First-principles data

Formula; Space group; Functional; Result
Au9Ti; C2/m, No. 12; r²SCAN; "average QTAIM charge of Ti 1.62 e; average QTAIM charge of Au -0.18 e"
Zn3Sr2Ge; Fmmm, No. 69; r²SCAN; "average QTAIM charge of Sr 1.37 e; average QTAIM charge of Zn -0.50 e; average QTAIM charge of Ge -1.24 e"